DFT results

| compound | space group | system | theory | result |
|---|---|---|---|---|
| AlCu2GaO4 | P-3m1 | - | r2SCAN | formation energy -1.89 eV/atom |
| Sn2ZrS6 | P-3m1 | - | GLLB-SC | mean electron effective mass 0.63 m_e |
| Cr3Si | Pm-3n | -1.2% biaxial strain parallel to (111) | LAK | density of states within about 0.2 eV of the Fermi level 0.645 states/eV per atom; energy relative to the unstrained cell 5.750 meV/atom; mean in-plane stress, positive in tension -6.436 GPa |
| YSc2In2N5 | R3m | - | mBJ | calculated smallest direct gap 2.058 eV |